Computed values

Crystal & Space group & Case & Theory & Energy relative to the C2/m order with 0% unlike pairs [meV/atom] \\
\hline
TaNbO5 & C2/m, #12 & C2/m order with 100% unlike pairs & DFT (PBE) & 1.695 \\